When gaseous AsHF2 (name: difluoroarsine) is calculated with binary-encounter-Bethe (BEB) theory on G0W0 levels//ωB97X-D3(BJ) (remark: not checked against measurements), the Maxwellian electron-impact ionization rate coefficient at T_e = 2 eV is 5.6e-17 m³/s, the Maxwellian electron-impact ionization rate coefficient at T_e = 3 eV is 6e-16 m³/s, the Maxwellian electron-impact ionization rate coefficient at T_e = 5 eV is 5e-15 m³/s and the Maxwellian electron-impact ionization rate coefficient at T_e = 10 eV is 3.2e-14 m³/s.
We ran binary-encounter-Bethe (BEB) theory on G0W0 levels//ωB97X-D3(BJ) on gaseous AlMe2Et (name: ethyldimethylaluminium) (remark: not checked against measurements) and found that its Maxwellian electron-impact ionization rate coefficient at T_e = 2 eV is 4e-16 m³/s, its Maxwellian electron-impact ionization rate coefficient at T_e = 3 eV is 3.4e-15 m³/s, its Maxwellian electron-impact ionization rate coefficient at T_e = 5 eV is 2.3e-14 m³/s and its Maxwellian electron-impact ionization rate coefficient at T_e = 10 eV is 1.2e-13 m³/s.
When gaseous RuF2Cl2 (name: dichlorodifluororuthenium) is calculated with binary-encounter-Bethe (BEB) theory on G0W0 levels//ωB97X-D3(BJ) (remark: not checked against measurements; a ground state's spin is unsure), the Maxwellian electron-impact ionization rate coefficient at T_e = 2 eV is 1.8e-16 m³/s, the Maxwellian electron-impact ionization rate coefficient at T_e = 3 eV is 1.8e-15 m³/s, the Maxwellian electron-impact ionization rate coefficient at T_e = 5 eV is 1.4e-14 m³/s and the Maxwellian electron-impact ionization rate coefficient at T_e = 10 eV is 8.3e-14 m³/s.
We ran binary-encounter-Bethe (BEB) theory on G0W0 levels//ωB97X-D3(BJ) on gaseous Al(SiH3) (name: (silyl)aluminium) (remark: not checked against measurements) and found that its Maxwellian electron-impact ionization rate coefficient at T_e = 2 eV is 1.1e-15 m³/s, its Maxwellian electron-impact ionization rate coefficient at T_e = 3 eV is 5.7e-15 m³/s, its Maxwellian electron-impact ionization rate coefficient at T_e = 5 eV is 2.6e-14 m³/s and its Maxwellian electron-impact ionization rate coefficient at T_e = 10 eV is 9.7e-14 m³/s.
When gaseous GeFCl3 (name: trichlorofluorogermane) is calculated with binary-encounter-Bethe (BEB) theory on G0W0 levels//ωB97X-D3(BJ) (remark: not checked against measurements), the Maxwellian electron-impact ionization rate coefficient at T_e = 2 eV is 1.3e-16 m³/s, the Maxwellian electron-impact ionization rate coefficient at T_e = 3 eV is 1.6e-15 m³/s, the Maxwellian electron-impact ionization rate coefficient at T_e = 5 eV is 1.3e-14 m³/s and the Maxwellian electron-impact ionization rate coefficient at T_e = 10 eV is 8.1e-14 m³/s.
When gaseous YCl3(thf) (name: trichloro(tetrahydrofuran)yttrium) is calculated with binary-encounter-Bethe (BEB) theory on Hartree-Fock orbitals with an ωB97M-V threshold (remark: not checked against measurements), the Maxwellian electron-impact ionization rate coefficient at T_e = 2 eV is 3.8e-16 m³/s, the Maxwellian electron-impact ionization rate coefficient at T_e = 3 eV is 3.8e-15 m³/s, the Maxwellian electron-impact ionization rate coefficient at T_e = 5 eV is 2.8e-14 m³/s and the Maxwellian electron-impact ionization rate coefficient at T_e = 10 eV is 1.6e-13 m³/s.
We ran binary-encounter-Bethe (BEB) theory on G0W0 levels//ωB97X-D3(BJ) on gaseous GeMe3(NH2) (name: aminotrimethylgermane) (remark: not checked against measurements) and found that its Maxwellian electron-impact ionization rate coefficient at T_e = 2 eV is 3.9e-16 m³/s, its Maxwellian electron-impact ionization rate coefficient at T_e = 3 eV is 3.2e-15 m³/s, its Maxwellian electron-impact ionization rate coefficient at T_e = 5 eV is 2.2e-14 m³/s and its Maxwellian electron-impact ionization rate coefficient at T_e = 10 eV is 1.1e-13 m³/s.
We ran binary-encounter-Bethe (BEB) theory on G0W0 levels//ωB97X-D3(BJ) on gaseous C2F5CH=CH2 (name: 3,3,4,4,4-pentafluoro-1-butene) (remark: not checked against measurements) and found that its Maxwellian electron-impact ionization rate coefficient at T_e = 2 eV is 7.3e-17 m³/s, its Maxwellian electron-impact ionization rate coefficient at T_e = 3 eV is 8.8e-16 m³/s, its Maxwellian electron-impact ionization rate coefficient at T_e = 5 eV is 8.2e-15 m³/s and its Maxwellian electron-impact ionization rate coefficient at T_e = 10 eV is 6e-14 m³/s.
We ran binary-encounter-Bethe (BEB) theory on G0W0 levels//ωB97X-D3(BJ) on gaseous Ag(MeCp) (name: (methylcyclopentadienyl)silver) (remark: not checked against measurements) and found that its Maxwellian electron-impact ionization rate coefficient at T_e = 2 eV is 1.6e-15 m³/s, its Maxwellian electron-impact ionization rate coefficient at T_e = 3 eV is 8.8e-15 m³/s, its Maxwellian electron-impact ionization rate coefficient at T_e = 5 eV is 4.2e-14 m³/s and its Maxwellian electron-impact ionization rate coefficient at T_e = 10 eV is 1.8e-13 m³/s.
We ran binary-encounter-Bethe (BEB) theory on G0W0 levels//ωB97X-D3(BJ) on gaseous SiH3Me (name: methylsilane) (remark: not checked against measurements) and found that its Maxwellian electron-impact ionization rate coefficient at T_e = 2 eV is 1.2e-16 m³/s, its Maxwellian electron-impact ionization rate coefficient at T_e = 3 eV is 1.3e-15 m³/s, its Maxwellian electron-impact ionization rate coefficient at T_e = 5 eV is 9.8e-15 m³/s and its Maxwellian electron-impact ionization rate coefficient at T_e = 10 eV is 5.5e-14 m³/s.
When gaseous Si2Br6 (name: hexabromodisilane) is calculated with binary-encounter-Bethe (BEB) theory on G0W0 levels//ωB97X-D3(BJ) (remark: not checked against measurements), the Maxwellian electron-impact ionization rate coefficient at T_e = 2 eV is 8.8e-16 m³/s, the Maxwellian electron-impact ionization rate coefficient at T_e = 3 eV is 7.7e-15 m³/s, the Maxwellian electron-impact ionization rate coefficient at T_e = 5 eV is 5e-14 m³/s and the Maxwellian electron-impact ionization rate coefficient at T_e = 10 eV is 2.5e-13 m³/s.
We ran binary-encounter-Bethe (BEB) theory on G0W0 levels//ωB97X-D3(BJ) on gaseous GaMe2(OH) (name: hydroxodimethylgallium) (remark: not checked against measurements) and found that its Maxwellian electron-impact ionization rate coefficient at T_e = 2 eV is 2.1e-16 m³/s, its Maxwellian electron-impact ionization rate coefficient at T_e = 3 eV is 1.9e-15 m³/s, its Maxwellian electron-impact ionization rate coefficient at T_e = 5 eV is 1.4e-14 m³/s and its Maxwellian electron-impact ionization rate coefficient at T_e = 10 eV is 7.5e-14 m³/s.
We ran binary-encounter-Bethe (BEB) theory on G0W0 levels//ωB97X-D3(BJ) on gaseous cyclohexanone (remark: not checked against measurements) and found that its Maxwellian electron-impact ionization rate coefficient at T_e = 2 eV is 2.6e-16 m³/s, its Maxwellian electron-impact ionization rate coefficient at T_e = 3 eV is 2.4e-15 m³/s, its Maxwellian electron-impact ionization rate coefficient at T_e = 5 eV is 1.8e-14 m³/s and its Maxwellian electron-impact ionization rate coefficient at T_e = 10 eV is 1.1e-13 m³/s.
We ran binary-encounter-Bethe (BEB) theory on G0W0 levels//ωB97X-D3(BJ) on gaseous AcOnBu (name: butyl acetate) (remark: not checked against measurements) and found that its Maxwellian electron-impact ionization rate coefficient at T_e = 2 eV is 2.3e-16 m³/s, its Maxwellian electron-impact ionization rate coefficient at T_e = 3 eV is 2.4e-15 m³/s, its Maxwellian electron-impact ionization rate coefficient at T_e = 5 eV is 1.9e-14 m³/s and its Maxwellian electron-impact ionization rate coefficient at T_e = 10 eV is 1.2e-13 m³/s.
When gaseous MoClBr (name: bromochloromolybdenum) is calculated with binary-encounter-Bethe (BEB) theory on G0W0 levels//ωB97X-D3(BJ) (remark: not checked against measurements), the Maxwellian electron-impact ionization rate coefficient at T_e = 2 eV is 5.7e-16 m³/s, the Maxwellian electron-impact ionization rate coefficient at T_e = 3 eV is 4.3e-15 m³/s, the Maxwellian electron-impact ionization rate coefficient at T_e = 5 eV is 2.5e-14 m³/s and the Maxwellian electron-impact ionization rate coefficient at T_e = 10 eV is 1.1e-13 m³/s.
We ran binary-encounter-Bethe (BEB) theory on G0W0 levels//ωB97X-D3(BJ) on gaseous GaI3 (name: gallium triiodide) (remark: not checked against measurements) and found that its Maxwellian electron-impact ionization rate coefficient at T_e = 2 eV is 9.6e-16 m³/s, its Maxwellian electron-impact ionization rate coefficient at T_e = 3 eV is 7.1e-15 m³/s, its Maxwellian electron-impact ionization rate coefficient at T_e = 5 eV is 4e-14 m³/s and its Maxwellian electron-impact ionization rate coefficient at T_e = 10 eV is 1.7e-13 m³/s.
We ran binary-encounter-Bethe (BEB) theory on G0W0 levels//ωB97X-D3(BJ) on gaseous MgEtCl (name: chloro(ethyl)magnesium) (remark: not checked against measurements) and found that its Maxwellian electron-impact ionization rate coefficient at T_e = 2 eV is 3.9e-16 m³/s, its Maxwellian electron-impact ionization rate coefficient at T_e = 3 eV is 3.2e-15 m³/s, its Maxwellian electron-impact ionization rate coefficient at T_e = 5 eV is 2e-14 m³/s and its Maxwellian electron-impact ionization rate coefficient at T_e = 10 eV is 9.9e-14 m³/s.
When gaseous MoO2 (name: molybdenum dioxide) is calculated with binary-encounter-Bethe (BEB) theory on Hartree-Fock orbitals with an ωB97M-V threshold (remark: not checked against measurements), the Maxwellian electron-impact ionization rate coefficient at T_e = 2 eV is 1.8e-16 m³/s, the Maxwellian electron-impact ionization rate coefficient at T_e = 3 eV is 1.4e-15 m³/s and the Maxwellian electron-impact ionization rate coefficient at T_e = 5 eV is 8.9e-15 m³/s.
When gaseous Ge(NH2)3 (name: triamidogermanium) is calculated with binary-encounter-Bethe (BEB) theory on G0W0 levels//ωB97X-D3(BJ) (remark: not checked against measurements), the Maxwellian electron-impact ionization rate coefficient at T_e = 2 eV is 6.2e-16 m³/s, the Maxwellian electron-impact ionization rate coefficient at T_e = 3 eV is 3.9e-15 m³/s, the Maxwellian electron-impact ionization rate coefficient at T_e = 5 eV is 2.1e-14 m³/s and the Maxwellian electron-impact ionization rate coefficient at T_e = 10 eV is 9.5e-14 m³/s.
We ran binary-encounter-Bethe (BEB) theory on G0W0 levels//ωB97X-D3(BJ) on gaseous Ga(OMe)2 (name: dimethoxogallium) (remark: not checked against measurements) and found that its Maxwellian electron-impact ionization rate coefficient at T_e = 2 eV is 3.5e-16 m³/s, its Maxwellian electron-impact ionization rate coefficient at T_e = 3 eV is 2.6e-15 m³/s, its Maxwellian electron-impact ionization rate coefficient at T_e = 5 eV is 1.6e-14 m³/s and its Maxwellian electron-impact ionization rate coefficient at T_e = 10 eV is 8.5e-14 m³/s.
We ran binary-encounter-Bethe (BEB) theory on G0W0 levels//ωB97X-D3(BJ) on gaseous TiCl3(NMe2) (name: trichloro(dimethylamido)titanium) (remark: not checked against measurements) and found that its Maxwellian electron-impact ionization rate coefficient at T_e = 2 eV is 4.2e-16 m³/s, its Maxwellian electron-impact ionization rate coefficient at T_e = 3 eV is 4e-15 m³/s, its Maxwellian electron-impact ionization rate coefficient at T_e = 5 eV is 2.8e-14 m³/s and its Maxwellian electron-impact ionization rate coefficient at T_e = 10 eV is 1.5e-13 m³/s.
We ran binary-encounter-Bethe (BEB) theory on G0W0 levels//ωB97X-D3(BJ) on gaseous Mo(NtBu)(OH) (name: (tert-butylimido)(hydroxo)molybdenum) (remark: not checked against measurements) and found that its Maxwellian electron-impact ionization rate coefficient at T_e = 2 eV is 9.5e-16 m³/s, its Maxwellian electron-impact ionization rate coefficient at T_e = 3 eV is 6.2e-15 m³/s, its Maxwellian electron-impact ionization rate coefficient at T_e = 5 eV is 3.5e-14 m³/s and its Maxwellian electron-impact ionization rate coefficient at T_e = 10 eV is 1.6e-13 m³/s.
When gaseous AlMe2(acac) (name: (acetylacetonato)dimethylaluminium) is calculated with binary-encounter-Bethe (BEB) theory on G0W0 levels//ωB97X-D3(BJ) (remark: not checked against measurements), the Maxwellian electron-impact ionization rate coefficient at T_e = 2 eV is 5.9e-16 m³/s, the Maxwellian electron-impact ionization rate coefficient at T_e = 3 eV is 4.8e-15 m³/s, the Maxwellian electron-impact ionization rate coefficient at T_e = 5 eV is 3.2e-14 m³/s and the Maxwellian electron-impact ionization rate coefficient at T_e = 10 eV is 1.7e-13 m³/s.
We ran binary-encounter-Bethe (BEB) theory on G0W0 levels//ωB97X-D3(BJ) on gaseous SiCl(NHMe) (name: chloro(methylamido)silicon) (remark: not checked against measurements) and found that its Maxwellian electron-impact ionization rate coefficient at T_e = 2 eV is 4.1e-16 m³/s, its Maxwellian electron-impact ionization rate coefficient at T_e = 3 eV is 3.1e-15 m³/s, its Maxwellian electron-impact ionization rate coefficient at T_e = 5 eV is 1.9e-14 m³/s and its Maxwellian electron-impact ionization rate coefficient at T_e = 10 eV is 9.4e-14 m³/s.